DFT results

formula & symmetry & case & theory & remark & result \\
\hline
CuGa(Te1−xSx)2 (x = 0.25) & I-42d, no. 122 & chemically disordered alloy & r2SCAN+rVV10 & - & volume per atom 25 Å³/atom \\
monoclinic Pb3GeO5 & P2_1, no. 4 & O monovacancy (V(O)), 2a site at (0.12, 0.69, 0.89) & DD-RSH-CAM & further charges may be stable & (+2/+1) charge transition level above the VBM 2.04 eV; (+2/+1) charge transition level below the CBM 1.91 eV; (+1/0) charge transition level above the VBM 2.14 eV; (+1/0) charge transition level below the CBM 1.81 eV; (0/-2) charge transition level above the VBM 3.71 eV; (0/-2) charge transition level below the CBM 0.25 eV \\